Simulation summary

non-crystalline InGaZnO4, O atom (bonded to 1 In and 2 Ga; 2.84 Å from the defect) at an O vacancy holding two H (charge 0; as two H on metals; the missing O was bonded to 3 In and 1 Zn; nearest metals In at 1.8 Å, Zn at 2.0 Å, In at 2.2 Å, In at 2.6 Å and Ga at 3.5 Å) by LAK on r²SCAN geometries (remark: such values missed their lab check; a learned potential made the glass; includes a lasting rearrangement of the glass) => NQCC C_Q for ¹⁷O 3.65 MHz
cyclic CH(Si)CHCHCHCH adsorbed on Si-terminated TaSi2(10-12) by rev-vdW-DF2 (remark: this method missed its lab check) => formation energy relative to SiH4(g), CH4(g) and H2(g) 4.50 eV
single Li atom on freestanding 1H-phase WS2 monolayer with two S vacancies on opposite faces at nearest sites by rev-vdW-DF2 on r²SCAN+rVV10 geometries (remark: the same calculation in r2SCAN+rVV10 missed its lab check; the path crosses beside the opening) => E_TS − E_free atom for penetration through the sheet 2.77 eV, energy of the penetration transition state referenced to the adatom on the pristine sheet 4.06 eV
perovskite-type SrTiO3, (110) film clamped to the lattice of SrMoO3, space group P1 by GGA-PBEsol (remark: not checked against measurements) => total-energy difference (strained minus stress-free cell) 23.4 meV per formula unit, mean in-plane stress (positive for tension) 4.2 GPa, applied biaxial strain (positive for tension) 1.50 %